In2LiPTe2 (I-4m2, No. 119) was studied in r2SCAN+rVV10, where its magnetic moment equals 0.00 μB per atom.
NiCo3O7 (P-1) was studied in r2SCAN, where its highest magnetic moment on any atom equals 0.83 μB, its saturation magnetic polarisation Js equals 0.12 T, its magnitude of the spin polarisation P at the Fermi energy equals 100 % and its E(lowest non-FM order) − E(FM) equals -91 meV per magnetic atom.
Within r2SCAN+rVV10, Sc3Se4 (Cmmm, No. 65) is found to have a volume of 22.4 Å³ per atom.
Within HSE06, Cu2GeO3 (C2/m, No. 12) is found to have a magnetic moment of 0.00 μB per atom.
Within r2SCAN, FMoO2 (Imma, No. 74) is found to have an E_f of -2.36 eV per atom.
Cu3S2Se (R-3m, No. 166) was studied in r2SCAN, where its transport spin polarization (negative if minority spins dominate) equals 0.00 %, its lowest intraband plasma frequency over all polarization directions equals 2.60 eV, its ωp (maximum over directions) equals 4.52 eV, its product of bulk resistivity and electron mean free path equals 13.6 10⁻¹⁶ Ω m², its resistivity times electron mean free path along the axis where the product is smallest equals 10.7 10⁻¹⁶ Ω m² and its resistivity–mean free path product along the least favorable axis equals 28.7 10⁻¹⁶ Ω m².
O3SbSc (R-3, No. 148) was studied in HSE06, where its calculated electronic band gap equals 3.97 eV.
Li3Sm3Te2O12 (Ia-3d) was studied in r2SCANh (remark: 4f moments left out), where its magnetic moment equals 0.00 μB per atom.